Q: What does r2SCAN on HSE06 geometries give for a complex of a substitutional chlorine impurity at the oxygen site and an oxygen vacancy in monoclinic zirconium dioxide (charge 0, spin 1/2, on the O site with 3 Zr at a mean 2.09 Å and the O site with 3 Zr at a mean 2.09 Å, about C1 symmetry, nucleus: Zr with 7 O at 2.06 to 2.25 Å, 3.36 Å from the atom with the most spin) (remark: hardly checked against measurements for such a metal; much of the isotropic part may be the PAW potential's error; the isotropic part is numerically unsure by about 3 MHz; the orbital term is left out, and may be large; the isotropic part lacks core polarization; in a test radical the isotropic part was over 25% off the all-electron value)?
A: The isotropic component of the ⁹¹Zr hyperfine tensor is -3.49 MHz.